Simulation summary

G0W0@ωB97X-D3(BJ)//ωB97X-D3(BJ) gives gaseous GaCl(NH2) (name: amidochlorogallium) (remark: not checked against measurements) an ionisation energy of occupied level 1, counted from the highest, degenerate levels grouped of 8.8 eV, an ionisation energy of occupied level 2, counted from the highest, degenerate levels grouped of 10.3 eV, an ionisation energy of occupied level 3, counted from the highest, degenerate levels grouped of 11.6 eV, an ionisation energy of occupied level 4, counted from the highest, degenerate levels grouped of 11.8 eV, an ionisation energy of occupied level 5, counted from the highest, degenerate levels grouped of 12.6 eV and an ionisation energy of occupied level 6, counted from the highest, degenerate levels grouped of 13.1 eV.
G0W0@ωB97X-D3(BJ)//ωB97X-D3(BJ) predicts that gaseous Ge(tBu)Cl3 (name: (tert-butyl)trichlorogermane) has an ionisation energy of occupied level 1, counted from the highest, degenerate levels grouped of 10.7 eV, an ionisation energy of occupied level 2, counted from the highest, degenerate levels grouped of 11.7 eV, an ionisation energy of occupied level 3, counted from the highest, degenerate levels grouped of 12.3 eV, an ionisation energy of occupied level 4, counted from the highest, degenerate levels grouped of 12.6 eV, an ionisation energy of occupied level 5, counted from the highest, degenerate levels grouped of 12.9 eV and an ionisation energy of occupied level 6, counted from the highest, degenerate levels grouped of 13.8 eV.
G0W0@ωB97X-D3(BJ)//ωB97X-D3(BJ) predicts that gaseous SnH3(SiH3) (name: trihydrido(silyl)tin) has an ionisation energy of occupied level 1, counted from the highest, degenerate levels grouped of 10.3 eV.
G0W0@ωB97X-D3(BJ)//ωB97X-D3(BJ) predicts that gaseous ZnH(vinyl) (name: hydrido(vinyl)zinc) has an ionisation energy of occupied level 1, counted from the highest, degenerate levels grouped of 10.2 eV.
G0W0@ωB97X-D3(BJ)//ωB97X-D3(BJ) predicts that gaseous SiH3Cl (name: chlorosilane) has an ionisation energy of occupied level 1, counted from the highest, degenerate levels grouped of 11.9 eV, an ionisation energy of occupied level 2, counted from the highest, degenerate levels grouped of 13.9 eV, an ionisation energy of occupied level 3, counted from the highest, degenerate levels grouped of 13.9 eV and an ionisation energy of occupied level 4, counted from the highest, degenerate levels grouped of 18.6 eV.
G0W0@ωB97X-D3(BJ)//ωB97X-D3(BJ) gives gaseous Pt(CO)3(PMe3) (name: tricarbonyl(trimethylphosphine)platinum) (remark: not checked against measurements) an ionisation energy of occupied level 1, counted from the highest, degenerate levels grouped of 7.6 eV, an ionisation energy of occupied level 2, counted from the highest, degenerate levels grouped of 8.4 eV, an ionisation energy of occupied level 3, counted from the highest, degenerate levels grouped of 10.4 eV, an ionisation energy of occupied level 4, counted from the highest, degenerate levels grouped of 12.0 eV, an ionisation energy of occupied level 5, counted from the highest, degenerate levels grouped of 12.4 eV and an ionisation energy of occupied level 6, counted from the highest, degenerate levels grouped of 14.2 eV.
G0W0@ωB97X-D3(BJ)//ωB97X-D3(BJ) gives gaseous AlMe(NEtMe) (name: (ethylmethylamido)(methyl)aluminium) (remark: not checked against measurements) an ionisation energy of occupied level 1, counted from the highest, degenerate levels grouped of 7.5 eV, an ionisation energy of occupied level 2, counted from the highest, degenerate levels grouped of 8.5 eV, an ionisation energy of occupied level 3, counted from the highest, degenerate levels grouped of 10.6 eV, an ionisation energy of occupied level 4, counted from the highest, degenerate levels grouped of 11.0 eV, an ionisation energy of occupied level 5, counted from the highest, degenerate levels grouped of 12.2 eV and an ionisation energy of occupied level 6, counted from the highest, degenerate levels grouped of 12.5 eV.
G0W0@ωB97X-D3(BJ)//ωB97X-D3(BJ) predicts that gaseous [LiCl]2 (name: lithium chloride dimer) has an ionisation energy of occupied level 1, counted from the highest, degenerate levels grouped of 10.9 eV.
G0W0@ωB97X-D3(BJ)//ωB97X-D3(BJ) gives gaseous Ga(hfac) (name: (hexafluoroacetylacetonato)gallium) an ionisation energy of occupied level 1, counted from the highest, degenerate levels grouped of 9.8 eV.
G0W0@ωB97X-D3(BJ)//ωB97X-D3(BJ) gives gaseous MnCpF (name: (cyclopentadienyl)fluoromanganese) (remark: not checked against measurements) an ionisation energy of occupied level 1, counted from the highest, degenerate levels grouped of 8.5 eV, an ionisation energy of occupied level 2, counted from the highest, degenerate levels grouped of 9.4 eV, an ionisation energy of occupied level 3, counted from the highest, degenerate levels grouped of 10.8 eV, an ionisation energy of occupied level 4, counted from the highest, degenerate levels grouped of 11.8 eV, an ionisation energy of occupied level 5, counted from the highest, degenerate levels grouped of 12.5 eV and an ionisation energy of occupied level 6, counted from the highest, degenerate levels grouped of 12.8 eV.
G0W0@ωB97X-D3(BJ)//ωB97X-D3(BJ) predicts that gaseous CF2 (name: difluorocarbene) has an ionisation energy of occupied level 1, counted from the highest, degenerate levels grouped of 12.2 eV, an ionisation energy of occupied level 2, counted from the highest, degenerate levels grouped of 16.7 eV, an ionisation energy of occupied level 3, counted from the highest, degenerate levels grouped of 17.2 eV and an ionisation energy of occupied level 4, counted from the highest, degenerate levels grouped of 19.4 eV.
G0W0@ωB97X-D3(BJ)//ωB97X-D3(BJ) predicts that gaseous C3F6 (name: hexafluoropropene) has an ionisation energy of occupied level 1, counted from the highest, degenerate levels grouped of 11.1 eV, an ionisation energy of occupied level 2, counted from the highest, degenerate levels grouped of 14.7 eV, an ionisation energy of occupied level 3, counted from the highest, degenerate levels grouped of 15.8 eV, an ionisation energy of occupied level 4, counted from the highest, degenerate levels grouped of 16.2 eV, an ionisation energy of occupied level 5, counted from the highest, degenerate levels grouped of 16.9 eV and an ionisation energy of occupied level 6, counted from the highest, degenerate levels grouped of 17.3 eV.